Computed values

wurtzite AlN with Li on 4.17% of the cation sites and Ti on 8.33% of the cation sites, stress-free, one quasi-random Al42Ti4Li2N48 cell, uniform polarization reversal through the layered hexagonal structure
functional: DFT (LDA)
remark: the same calculation in r2SCAN+rVV10 missed its lab check; real films switch at far lower fields
intrinsic coercive field from the path's steepest slope (forward): 18.9 MV/cm
intrinsic coercive field from the path's steepest slope (backward): 18.6 MV/cm

wurtzite AlN doped with 16.7% La on the cation sites, (0001) film at +3% biaxial strain, one quasi-random Al40La8N48 cell, uniform polarization reversal through the layered hexagonal structure
functional: DFT (LDA)
remark: the same calculation in r2SCAN+rVV10 missed its lab check; real films switch at far lower fields
intrinsic coercive field from the path's steepest slope (forward): 23.2 MV/cm
intrinsic coercive field from the path's steepest slope (backward): 22.4 MV/cm

Hf0.5Zr0.5O2:Ti (Pca2₁, Ti on 6.25% of cation sites), (001) film at -1% biaxial strain, one quasi-random Hf15Zr15Ti2O64 cell, uniform polarization reversal with the polar and spacer layers swapping roles
functional: DFT (LDA)
remark: the same calculation in r2SCAN+rVV10 missed its lab check; real films switch at far lower fields
intrinsic coercive field from the path's steepest slope (forward): 14.7 MV/cm
intrinsic coercive field from the path's steepest slope (backward): 14.8 MV/cm

ZrO2:(Ga,F) in the polar Pca2₁ phase, 3.12% cation-site Ga and 1.56% anion-site F, stress-free, one quasi-random Zr31GaO63F cell, uniform polarization reversal with the polar and spacer layers swapping roles
functional: r2SCAN+rVV10
remark: this method missed its lab check; another path to the same state is lower; real films switch at far lower fields
intrinsic coercive field from the path's steepest slope (forward): 15.5 MV/cm
intrinsic coercive field from the path's steepest slope (backward): 13.4 MV/cm

Hf0.5Zr0.5O2:Mg (Pca2₁, 6.25% cation-site substitution, 3.12% of O sites vacant for charge balance), stress-free, one quasi-random Hf15Zr15Mg2O62 cell, uniform polarization reversal through the tetragonal structure
functional: DFT-PBEsol
remark: the same calculation in r2SCAN+rVV10 missed its lab check; the tetragonal structure is distorted; real films switch at far lower fields
intrinsic coercive field from the path's steepest slope (forward): 10.1 MV/cm
intrinsic coercive field from the path's steepest slope (backward): 8.6 MV/cm

wurtzite Al0.67Sc0.33N doped with 8.33% La on the cation sites, stress-free, one quasi-random Al28Sc16La4N48 cell, uniform polarization reversal through the layered hexagonal structure
functional: DFT (LDA)
remark: the same calculation in r2SCAN+rVV10 missed its lab check; real films switch at far lower fields
intrinsic coercive field from the path's steepest slope (forward): 14.8 MV/cm
intrinsic coercive field from the path's steepest slope (backward): 15.7 MV/cm

wurtzite-structure AlN containing 12.5 at.% calcium and 12.5 at.% titanium relative to total cations, stress-free, one quasi-random Al36Ca6Ti6N48 cell, uniform polarization reversal through the layered hexagonal structure
functional: DFT (LDA)
remark: the same calculation in r2SCAN+rVV10 missed its lab check; real films switch at far lower fields
intrinsic coercive field from the path's steepest slope (forward): 18.0 MV/cm
intrinsic coercive field from the path's steepest slope (backward): 16.1 MV/cm

HfO2 in the polar orthorhombic Pca2_1 structure with Y replacing 6.25% of the cations and O vacancies on 1.56% (compensating) and 1.56% (uncompensated) of the O sites, stress-free, one quasi-random Hf30Y2O62 cell, uniform polarization reversal with the polar and spacer layers swapping roles
functional: DFT-PBEsol
remark: the same calculation in r2SCAN+rVV10 missed its lab check; real films switch at far lower fields
intrinsic coercive field from the path's steepest slope (forward): 14.0 MV/cm
intrinsic coercive field from the path's steepest slope (backward): 9.4 MV/cm

polar orthorhombic (Pca21) Hf0.5Zr0.5O2 with Gd on 3.12% of the cation sites, Sc on 3.12% of the cation sites and compensating vacancies on 1.56% of the O sites, stress-free, one quasi-random Hf15Zr15GdScO63 cell, uniform polarization reversal through the tetragonal structure
functional: DFT-r2SCAN
remark: the same calculation in r2SCAN+rVV10 missed its lab check; real films switch at far lower fields
intrinsic coercive field from the path's steepest slope (forward): 11.2 MV/cm
intrinsic coercive field from the path's steepest slope (backward): 8.7 MV/cm

HfO2:Yb (Pca2₁, 12.5% cation-site substitution, 3.12% of O sites vacant for charge balance), stress-free, one quasi-random Hf28Yb4O62 cell, uniform polarization reversal through the tetragonal structure
functional: DFT-PBEsol
remark: the same calculation in r2SCAN+rVV10 missed its lab check; real films switch at far lower fields
intrinsic coercive field from the path's steepest slope (forward): 9.1 MV/cm
intrinsic coercive field from the path's steepest slope (backward): 3.5 MV/cm

polar Pca2₁ HfO2 with cation-site fractions of 12.5% La and 12.5% Nb, stress-free, one quasi-random Hf24La4Nb4O64 cell, uniform polarization reversal with the polar and spacer layers swapping roles
functional: DFT-PBEsol
remark: the same calculation in r2SCAN+rVV10 missed its lab check; real films switch at far lower fields
intrinsic coercive field from the path's steepest slope (forward): 4.8 MV/cm
intrinsic coercive field from the path's steepest slope (backward): 8.4 MV/cm

hexagonal wurtzite AlN, (0001) film at -1% biaxial strain, uniform polarization reversal through the layered hexagonal structure
functional: DFT-PBEsol
remark: the same calculation in r2SCAN+rVV10 missed its lab check; real films switch at far lower fields
intrinsic coercive field from the path's steepest slope (forward): 41.0 MV/cm
intrinsic coercive field from the path's steepest slope (backward): 41.3 MV/cm

ZrO2:Ca (Pca2₁, 3.12% cation-site substitution, 1.56% of O sites vacant for charge balance), (001) film at +1% biaxial strain, one quasi-random Zr31CaO63 cell, uniform polarization reversal with the polar and spacer layers swapping roles
functional: r2SCAN+rVV10
remark: this method missed its lab check; real films switch at far lower fields
intrinsic coercive field from the path's steepest slope (forward): 7.6 MV/cm
intrinsic coercive field from the path's steepest slope (backward): 6.7 MV/cm

polar orthorhombic (Pca21) HfO2, (111) film at +1% biaxial strain, uniform polarization reversal with oxygen crossing the cation planes, through Pbcm
functional: DFT (LDA)
remark: the same calculation in r2SCAN+rVV10 missed its lab check; real films switch at far lower fields
intrinsic coercive field from the path's steepest slope (forward): 19.0 MV/cm
intrinsic coercive field from the path's steepest slope (backward): 19.0 MV/cm

wurtzite-structure GaN alloyed with Sc at 50% cation-site occupancy, Sc atoms filling entire columns along c, stress-free, Ga24Sc24N48 cell, uniform polarization reversal through the layered hexagonal structure
functional: DFT-r2SCAN
remark: the same calculation in r2SCAN+rVV10 missed its lab check; real films switch at far lower fields
intrinsic coercive field from the path's steepest slope (forward): 11.9 MV/cm
intrinsic coercive field from the path's steepest slope (backward): 12.0 MV/cm

ZrO2:Si (Pca2₁, Si on 6.25% of cation sites), (001) film at -1% biaxial strain, one quasi-random Zr30Si2O64 cell, uniform polarization reversal with oxygen crossing the cation planes, through Pbcm
functional: DFT (LDA)
remark: the same calculation in r2SCAN+rVV10 missed its lab check; real films switch at far lower fields
intrinsic coercive field from the path's steepest slope (forward): 21.8 MV/cm
intrinsic coercive field from the path's steepest slope (backward): 19.2 MV/cm

polar orthorhombic (Pca21) Hf0.5Zr0.5O2 with Nb on 6.25% of the cation sites and N on 3.12% of the anion sites, stress-free, one quasi-random Hf15Zr15Nb2O62N2 cell, uniform polarization reversal through the tetragonal structure
functional: r2SCAN+rVV10
remark: this method missed its lab check; real films switch at far lower fields
intrinsic coercive field from the path's steepest slope (forward): 11.6 MV/cm
intrinsic coercive field from the path's steepest slope (backward): 13.8 MV/cm

Zr-doped wurtzite Al0.75Sc0.25N with Zr on 12.5% of cation sites and charge-compensating vacancies on 4.17% of cation sites, stress-free, one quasi-random Al28Sc12Zr6N48 cell, uniform polarization reversal through the layered hexagonal structure
functional: r2SCAN+rVV10
remark: this method missed its lab check; real films switch at far lower fields
intrinsic coercive field from the path's steepest slope (forward): 10.2 MV/cm
intrinsic coercive field from the path's steepest slope (backward): 8.8 MV/cm

wurtzite Al0.75Sc0.25N doped with 12.5% La on the cation sites, stress-free, one quasi-random Al30Sc12La6N48 cell, uniform polarization reversal through the layered hexagonal structure
functional: r2SCAN+rVV10
remark: this method missed its lab check; real films switch at far lower fields
intrinsic coercive field from the path's steepest slope (forward): 21.4 MV/cm
intrinsic coercive field from the path's steepest slope (backward): 25.8 MV/cm

Hf0.5Zr0.5O2:Gd (Pca2₁, 6.25% cation-site substitution, 1.56% of O sites vacant for charge balance), (111) film at +3% biaxial strain, one quasi-random Hf15Zr15Gd2O63 cell, uniform polarization reversal through the tetragonal structure
functional: DFT (LDA)
remark: the same calculation in r2SCAN+rVV10 missed its lab check; real films switch at far lower fields
intrinsic coercive field from the path's steepest slope (forward): 11.3 MV/cm
intrinsic coercive field from the path's steepest slope (backward): 3.6 MV/cm

wurtzite AlN doped with 16.7% Gd on the cation sites, stress-free, one quasi-random Al40Gd8N48 cell, uniform polarization reversal through the layered hexagonal structure
functional: DFT-PBEsol
remark: the same calculation in r2SCAN+rVV10 missed its lab check; real films switch at far lower fields
intrinsic coercive field from the path's steepest slope (forward): 28.6 MV/cm
intrinsic coercive field from the path's steepest slope (backward): 27.7 MV/cm

ZrO2:Gd (Pca2₁, 6.25% cation-site substitution, 1.56% of O sites vacant for charge balance), (111) film at -1% biaxial strain, one quasi-random Zr30Gd2O63 cell, uniform polarization reversal through the tetragonal structure
functional: DFT-r2SCAN
remark: the same calculation in r2SCAN+rVV10 missed its lab check; real films switch at far lower fields
intrinsic coercive field from the path's steepest slope (forward): 6.3 MV/cm
intrinsic coercive field from the path's steepest slope (backward): 4.2 MV/cm

hexagonal wurtzite GaN, stress-free, uniform polarization reversal through the layered hexagonal structure
functional: r2SCAN+rVV10
remark: this method missed its lab check; real films switch at far lower fields
intrinsic coercive field from the path's steepest slope (forward): 40.7 MV/cm
intrinsic coercive field from the path's steepest slope (backward): 40.8 MV/cm

Gd,Ge-codoped polar orthorhombic (Pca2_1) Hf0.5Zr0.5O2 with Gd on 6.25% and Ge on 3.12% of the cation sites and compensating vacancies on 1.56% of the O sites, stress-free, one quasi-random Zr15Hf14Gd2GeO63 cell, uniform polarization reversal with oxygen crossing the cation planes, through Pbcm
functional: DFT (LDA)
remark: the same calculation in r2SCAN+rVV10 missed its lab check; real films switch at far lower fields
intrinsic coercive field from the path's steepest slope (forward): 20.1 MV/cm
intrinsic coercive field from the path's steepest slope (backward): 18.6 MV/cm

ZrO2:Ti (Pca2₁, Ti on 6.25% of cation sites), (001) film at +1% biaxial strain, one quasi-random Zr30Ti2O64 cell, uniform polarization reversal with the polar and spacer layers swapping roles
functional: DFT (LDA)
remark: the same calculation in r2SCAN+rVV10 missed its lab check; real films switch at far lower fields
intrinsic coercive field from the path's steepest slope (forward): 25.1 MV/cm
intrinsic coercive field from the path's steepest slope (backward): 21.1 MV/cm

polar Pca2₁ ZrO2 with cation-site fractions of 12.5% Gd and 12.5% Nb, stress-free, one quasi-random Zr24Gd4Nb4O64 cell, uniform polarization reversal with oxygen crossing the cation planes, through Pbcm
functional: DFT (LDA)
remark: the same calculation in r2SCAN+rVV10 missed its lab check; real films switch at far lower fields
intrinsic coercive field from the path's steepest slope (forward): 13.6 MV/cm
intrinsic coercive field from the path's steepest slope (backward): 14.5 MV/cm

12.5 cat% Al-doped polar orthorhombic HfO2 (Pca21) with charge-compensating vacancies on 3.12% of the oxygen sites and dopants sequentially filling neighboring cation layers perpendicular to the c axis, stress-free, Hf28Al4O62 cell, uniform polarization reversal with the polar and spacer layers swapping roles
functional: r2SCAN+rVV10
remark: this method missed its lab check; real films switch at far lower fields
intrinsic coercive field from the path's steepest slope (forward): 9.1 MV/cm
intrinsic coercive field from the path's steepest slope (backward): 5.4 MV/cm

polar orthorhombic (Pca21) HfO2 with Si on 6.25% of the cation sites, with the dopants filling adjacent cation planes in turn, normal to the polar phase's c axis, stress-free, Hf30Si2O64 cell, uniform polarization reversal with the polar and spacer layers swapping roles
functional: DFT-r2SCAN
remark: the same calculation in r2SCAN+rVV10 missed its lab check; another path to the same state is lower; real films switch at far lower fields
intrinsic coercive field from the path's steepest slope (forward): 10.3 MV/cm
intrinsic coercive field from the path's steepest slope (backward): 14.3 MV/cm

Hf0.5Zr0.5O2:Sc (Pca2₁, 6.25% cation-site substitution, 1.56% of O sites vacant for charge balance), (001) film at 0% biaxial strain, one quasi-random Hf15Zr15Sc2O63 cell, uniform polarization reversal through the tetragonal structure
functional: DFT-PBEsol
remark: the same calculation in r2SCAN+rVV10 missed its lab check; real films switch at far lower fields
intrinsic coercive field from the path's steepest slope (forward): 11.6 MV/cm
intrinsic coercive field from the path's steepest slope (backward): 10.5 MV/cm

ZrO2 in the polar orthorhombic Pca2_1 structure with Ce replacing 12.5% of the cations, the dopants filling adjacent (001) cation planes of the polar phase in turn, stress-free, Zr28Ce4O64 cell, uniform polarization reversal with the polar and spacer layers swapping roles
functional: DFT-PBEsol
remark: the same calculation in r2SCAN+rVV10 missed its lab check; real films switch at far lower fields
intrinsic coercive field from the path's steepest slope (forward): 4.8 MV/cm
intrinsic coercive field from the path's steepest slope (backward): 4.7 MV/cm

wurtzite Al0.75Sc0.25N doped with 8.33% La on the cation sites, stress-free, one quasi-random Al32Sc12La4N48 cell, uniform polarization reversal through the layered hexagonal structure
functional: DFT-PBEsol
remark: the same calculation in r2SCAN+rVV10 missed its lab check; real films switch at far lower fields
intrinsic coercive field from the path's steepest slope (forward): 16.6 MV/cm
intrinsic coercive field from the path's steepest slope (backward): 17.0 MV/cm

polar orthorhombic (Pca21) Hf0.25Zr0.75O2 with Ce on 3.12% of the cation sites, stress-free, one quasi-random Zr24Hf7CeO64 cell, uniform polarization reversal with oxygen crossing the cation planes, through Pbcm
functional: DFT-r2SCAN
remark: the same calculation in r2SCAN+rVV10 missed its lab check; real films switch at far lower fields
intrinsic coercive field from the path's steepest slope (forward): 15.0 MV/cm
intrinsic coercive field from the path's steepest slope (backward): 15.0 MV/cm